Simulation summary

AlCu2InO4 in P-3m1, trigonal, -2.4% equibiaxial strain in (0001); MACE-MPA-0+D3(BJ) (machine-learned potential); cell volume per atom: 11.5 A^3/atom
Sn3Ge5 in P3m1, trigonal, -0.5% equibiaxial strain in (0001); GFN1-xTB (tight binding); total energy per atom referenced to zero strain: 0.209 meV per atom; average in-plane normal stress (+ tensile, − compressive): -0.169 GPa